When a (11-20)-oriented surface of rhombohedral ordered AlAs0.25Sb0.75 [R3m] (8.5 Å film) is calculated with PET-OMAD-S (machine-learned potential), the surface formation energy is 0.6 J m⁻².
When a lead dopant on a manganese site in tetragonal manganese dioxide [P42nm] (1 in 12) is calculated with GGA-PBE, the length of lattice vector a is 4.495 Å, the lattice parameter c is 2.922 Å, the average distance from the impurity site to the 6 nearest atoms is 2.112 Å and the relative change in mean atomic volume is 4.438 %.